Computed values

ordered Sc0.625In0.25Ga0.125N (Cm, monoclinic), +1.5% [100] uniaxial strain
functional: PBEsol
hole conductivity effective mass (directional harmonic mean): 0.724 m₀
strain energy per atom: 2.705 meV atom⁻¹
σ_uniaxial (tensile > 0): 5.298 GPa

Zr2TiSiO8 (Cmmm)
functional: PBE
lowest ω_opt(Γ) (< 0 if imaginary): -173.1 cm^-1

ordered CuGa0.5Al0.5Se2 (I-4, tetragonal)
functional: PBE
CBM effective mass: 0.08 m₀

MnFePtNi9 (P3m1, trigonal)
functional: optB88-vdW
total magnetic moment per atom: 1.0 Bohr magnetons per atom

Hf2Ti2VSi3 (Pm)
functional: PET-OMat-S (machine-learned potential)
lowest ω_opt(Γ) (< 0 if imaginary): 101.4 cm^-1

TaVO5 (I4mm), on the lattice of TaNbO5
functional: PBEsol
remark: without LO-TO splitting
highest optical phonon frequency at Γ: 852 cm^-1

ordered Ta1.5Nb0.5O5 (Pm, monoclinic), +1% isotropic strain within the (001) plane
functional: PBEsol
V/N: 14 Å3/atom

zinc-blende GaAs (F-43m), +3% biaxial strain in the (001) plane, other dimensions held
functional: revPBE
strain energy per atom: 16.69 meV atom⁻¹
average in-plane stress (tensile positive): 3.455 GPa

NaCl-type LiI, pressurized to 4 GPa
functional: LDA
calculated VBM–CBM gap: 4.3 eV
experimental value: LiI (Fm-3m) at ambient pressure: band gap 5.9 eV

ordered In0.4Ga0.4Al0.2As (Cm, monoclinic), +1.5% strain along [001], no Poisson relaxation
functional: PBE+D3(BJ)
remark: doubtful: the gap is so narrow that the bands may be crossed or inverted
calculated VBM–CBM gap: 0.1 eV

ordered W0.5Mo0.5STe (P-6m2, hexagonal)
functional: LDA
enthalpy of formation: -0.5 eV atom⁻¹

KScO2 (R-3m), +0.8% biaxial strain in the (0001) plane
functional: MACE-MPA-0 (machine-learned potential)
remark: without LO-TO splitting
highest optical phonon frequency at Γ: 493 cm^-1

GdCuSb (P6_3/mmc, hexagonal)
functional: PET-OMat-S (machine-learned potential)
remark: without LO-TO splitting
highest optical phonon frequency at Γ: 225 cm^-1

ScS (Fm-3m, cubic), cell parameters taken from SmS
functional: PBEsol
calculated VBM–CBM gap: 0.0 eV

Ca2TiSnO6 (R3m, rhombohedral)
functional: PBE
ρ: 4.465 g/cm3
average distance from each atom to its closest neighbor: 2.054 Å
length of lattice vector a: 5.612 Å
unit cell dimension c: 14.02 Å

SiC (P3m1, trigonal), -1.5% isotropic strain within the (10-10) plane
functional: PBE
hole conductivity effective mass (directional harmonic mean): 0.557 m₀
strain energy per atom: 8.828 meV atom⁻¹
average in-plane stress (tensile positive): -8.431 GPa
experimental value: unstrained SiC (phase not stated): hole mass 1 m_e (mean value)

Y2GaSn2As (Amm2, orthorhombic), -0.8% [100] uniaxial strain
functional: MACE-MPA-0 (machine-learned potential)
V/N: 24 Å3/atom

TaWCN (Pmm2, orthorhombic)
functional: PBE
length of lattice vector a: 2.870 Å
b lattice parameter: 2.946 Å
unit cell dimension c: 5.095 Å
ρ: 15.07 g/cm3
average distance from each atom to its closest neighbor: 2.221 Å

SnGeSi (P3m1, trigonal), -3% strain along [11-20], no Poisson relaxation
functional: r2SCAN
average distance from each atom to its closest neighbor: 2.490 Å
min. Ge–1NN distance: 2.397 Å
largest Ge–ligand distance in the first coordination shell: 2.620 Å

Y3Sc4N7 (Cm)
functional: PET-OMAD-S (machine-learned potential)
Debye temperature from elastic constants: 725.6 K

HfZr3Si4O4 (I4mm)
functional: r2SCAN
V/N: 13 Å3/atom

In3GaN3As (P3m1)
functional: r2SCAN
remark: doubtful: the cell is unstable against strain in DFT
stiffness matrix element C44: 33.54 GPa
Poisson's ratio (Hill): 0.322
Vickers hardness (empirical model): 6.628 GPa
aggregate compressional wave velocity V_P: 5.098 km s⁻¹
transverse acoustic velocity v_T in polycrystalline form: 2.611 km s⁻¹
Debye temperature from elastic constants: 337.9 K

SnZnTe2, 2D sheet
functional: HSE06@PBE
remark: doubtful
electron affinity (EA): 4.4 eV

Ga2AlNAs2 (P3m1, trigonal), +1.5% isotropic strain within the (0001) plane
functional: PBE
DOS within ~0.2 eV of E_F: 0.100 states/eV per atom
strain energy per atom: 3.526 meV atom⁻¹
average in-plane stress (tensile positive): 2.132 GPa